Simulation summary

r2SCAN + a Boltzmann size-effect model predicts that Nb2SnC MAX phase [P63/mmc] ((0001) top surface, current along [11-20], single crystal with fully diffuse surfaces) (remark: not checked against measurements; its bulk resistivity comes from a calculation that missed its lab check) has a thin-film resistivity at 295 K and 5 nm thickness of 19.5 μΩ·cm, a thin-film resistivity at 295 K and 10 nm thickness of 16.8 μΩ·cm and a thin-film resistivity at 295 K and 20 nm thickness of 15.4 μΩ·cm.
HSE06 predicts that interstitial N in monoclinic HfO2 [P21/c] (net spin 0 μB at charge +1 and 1 μB at charge 0, in a metastable form at charge 0) (remark: depends on the cell's size; from an extrapolated curve; such barriers missed their lab check, and real ones can be far lower) has a classical electron capture barrier at charge +1 from the configuration coordinate diagram of 0.10 eV and a ΔEb for e⁻ capture (Marcus), initial charge state +1 of 0.12 eV.
scalar-relativistic r2SCAN predicts that a pair of neutral Mn and Cs atoms in vacuum (lowest electronic state found, interaction energy divided by the bare nuclear Coulomb repulsion) (remark: not checked against measurements) has an interatomic screening function at 1.3 Å separation of 0.00308, an interatomic screening function at 1.4 Å separation of 0.00223, an interatomic screening function at 1.5 Å separation of 0.00161, an interatomic screening function at 1.6 Å separation of 0.00116, an interatomic screening function at 1.8 Å separation of 0.000640 and an interatomic screening function at 2 Å separation of 0.000356.
CCSD(T)//ωB97X-D3(BJ) predicts that the gas-phase dissociative ionization e⁻ + ZrMe(OMe) → ZrMe + OCH3⁺ (rearranged) + 2 e⁻ (remark: not checked against measurements; a ground state's spin is unsure; spin-contaminated) has a thermochemical threshold Eth(0 K) of 12.13 eV.
r2SCAN gives an O atom (bonded to 3 In; 2.95 Å from the defect) at an O vacancy (charge +2; the missing O was bonded to 3 In; nearest metals In at 2.3 Å, In at 2.4 Å, In at 2.5 Å, In at 2.8 Å and Ga at 3.7 Å) in amorphous oxide of In and Ga in the atomic ratio 3:1 (remark: not checked against measurements; a learned potential made the glass; without the cell's charged background, about 0.2 eV higher per unit of positive charge; with the core hole its sign may differ) an initial-state O 1s core-level binding energy shift relative to the O average in the defect-free film of 0.22 eV and a ΔEB(O 1s, initial state) with respect to the same site in the defect-free cell of 0.20 eV.
HSE06 gives a Rh_Ga center in ZnInGaO₄ [R3m] (Δμi = 0 for all elements, relative to the elemental phases) (remark: a hybrid suits this metal reservoir poorly; not checked against measurements) a defect formation enthalpy with the Fermi energy at midgap of 4.30 eV, a preferred defect charge q with the electron chemical potential at mid-gap of 0.00 e, a formation energy in the +2 charge state with the Fermi level at the valence band maximum of 3.10 eV, a formation energy in the +1 charge state with the Fermi level at the valence band maximum of 3.25 eV, a formation energy in the 0 charge state with the Fermi level at the valence band maximum of 4.30 eV and a formation energy in the -1 charge state with the Fermi level at the valence band maximum of 7.10 eV.
ωB97M-V//r2SCAN+rVV10 predicts that SiMe3Cl adsorbed on bare monoclinic ZrO2(-111) (non-dissociative adsorption, θ = 0.75 nm⁻²) (remark: not checked against measurements; at best metastable, as a reacted form is lower in r2SCAN+rVV10) has an adsorbate binding energy Eb (more negative = stronger binding) of -0.91 eV.
HSE06 gives an O vacancy near the interface of Al2O3 on GaN(0001) (3.8 Å into the amorphous Al2O3 from interface 2, the N face, (000-1), of GaN against Al2O3, at a site bonded to 4 Al) (remark: one site in one model) a M_tot (spin) for charge state +1 of 1 Bohr magnetons, a d_min(Al–Al) across the vacancy, q = +1 of 2.97 angstrom and a maximum Hirshfeld spin moment on a single atom (Al), charge state +1 of 0.22 Bohr magnetons.
ωB97M-V//ωB97X-D3(BJ) predicts that the gas-phase ion-pair formation e⁻ + Mo(acac)2 → Mo(acac)⁺ + acac⁻ + e⁻ (acac: acetylacetonato) (remark: not checked against measurements) has a thermochemical threshold Eth(0 K) of 8.08 eV.
ωB97M-V//r2SCAN+rVV10 predicts that the reaction O-H* + SiMe3(NMe2) → O-SiMe3* + HNMe2 (first ligand exchange) on α-quartz SiO2(10-10) with 7.6 vicinal silanols per nm² (cell cross-section 1.31 nm² parallel to the surface) (remark: r2SCAN+rVV10 missed its lab check on barriers; a barrierless path may exist; a higher saddle may lie on the way; a lower path may exist; other bonds change too; the saddle covers only a later part of the step) has a reverse reaction barrier relative to the adsorbed product state of 1.58 eV and an overall energy barrier including desorption (largest rise from any state to a later one) of 0.89 eV.
r2SCAN+rVV10 gives polar orthorhombic (Pca21) Hf0.5Zr0.5O2 with Y on 6.25% of the cation sites and compensating vacancies on 1.56% of the O sites ((001) film at +2% biaxial strain, one quasi-random Hf15Zr15Y2O63 cell, uniform polarization reversal with oxygen crossing the cation planes, through Pbcm) a mean distance moved by the anions relative to the cations of 0.734 angstrom and a path-averaged effective charge of an anion of -2.08 e.
transition-state theory on r2SCAN+rVV10 predicts that the reaction [CH3O3S]* + Ru(EtCp)2 → EtCp* + [CH3O3S]Ru(EtCp)* (Ru(EtCp)2 = bis(ethylcyclopentadienyl)ruthenium) at a full inhibitor layer of methanesulfonic acid (bound by MeSO3H → CH3SO3* + ½ H2; 5.7 per nm²) on clean Ru(0001) surface (10 Pa gas pressure, 1.57 nm² cell) (remark: not checked against measurements; a surface atom is drawn up, over an unknown barrier; an inhibitor lifts off the surface, over an unknown barrier; from a constrained structure, not a true saddle; includes a rearrangement of the surface; with estimated vibrations) has a log₁₀ of the Arrhenius prefactor for the surface reaction starting from the adsorbed state, in s⁻¹, at 250 °C of 12.8 and a log10 of the rate constant from the adsorbed state in s⁻¹ at 250 °C of -61.7.
rev-vdW-DF2 predicts that the bond scission of adsorbed Ta(CH₃)Cl₂ that gives TaCl₂* and CH₃* on the Al-terminated (110) surface of Al₃Ta (remark: this method missed its lab check) has an activation barrier relative to the adsorbed reactant of 0.62 eV.
ωB97M-V/SMD//B3LYP-D4 predicts that the second transition state in the aqueous oxidation of the Si-Si bond of Si(SiH3)(OH)2-SiH3 (a cluster model of silicon) by H2O2 with F⁻ (3 further explicit waters, etchant at 1 mol/L, its parts already together, multistep oxidation; at this point: Si-O forms, Si-Si breaks, O-O breaks and 2 H transfers) has a Wiberg bond order (WBO) of the silicon–silicon bond to the leaving group of 0.66, an IAO partial charge of the central Si of 1.24 e and an IAO partial charge of the leaving silicon atom of 0.24 e.
RPBE ΔSCF on r2SCAN+rVV10 geometries gives a surface Rh atom (bonded to H and 9 Rh, and to C of the adsorbate; 0.1 Å above the adsorbate-free surface's top heavy atom) beside reacted ZnEt2 (split into C2H5Zn (on Rh) and C2H5 (on Rh)) on clean Rh(111) surface (areal coverage of 1.01 per square nanometer) (remark: its lab check passed, but had no case like this; other products may be lower) an EB(Rh 3d5/2) (EF = 0, calibrated to one experimental line) of 306.99 eV and a ΔEB(Rh 3d5/2) relative to the substrate line of -0.23 eV.
r2SCAN+rVV10 predicts that one He atom in a-SiC:H with 42 at.% H (modeled as Si₄₀C₄₄H₆₀) (transition-state structure in one cell's limiting constriction, whose centre lies 1.83 Å from the nearest atom of the undistorted network, shortest contact 1.92 Å from guest He to host H) (remark: the glass is a bond-switching model) has a Bader effective charge of helium of -0.03 e, a maximum atomic displacement of the glass of 0.20 angstrom and a strain energy of the glass network of 0.06 eV.